Crystal & Symmetry & Case & Method & Mean specific surface energy [J m⁻²] & Mean tensile surface stress τ (in-plane average) [N/m] \\
\hline
YCo3P2 & Pmmn, orthorhombic & (011) surface plane, P-terminated, with Co and Co3P beneath and, on the other side, Y2Co-terminated, with P beneath & r2SCAN & 1.90 & 0.3 \\
Ni2Ga3 & P-3m1 & (10-10) surface, ending in Ga over NiGa and, on the other side, ending in NiGa over NiGa & r2SCAN & 1.53 & 1.2 \\